Computed values

[DFT (PBEsol)] NiAuPb2 in P-3m1: near-Fermi-level density of states (DOS, window half-width ≈ 0.2 eV) = 0.567 states/eV per atom, Fermi velocity averaged over the Fermi surface = 6.760 10⁵ m/s